First-principles data

When the band of the antisymmetric deformation of CH3 bonded to O (4 modes per cell) at the reacting site after the step O-H* + SiPh(OMe)3 → O-SiPh(OMe)2* + MeOH on amorphous SiO2 surface model (OH coverage = 4.1 nm⁻²) (slab model with a cell area of 1.5 nm²) is calculated with PBEsol (remark: not checked against measurements; one small patch, and a learned potential made the glass; the product may have lower forms; rough, from few k-points), the infrared intensity per cell, sum of the two in-plane polarizations is 20 km/mol.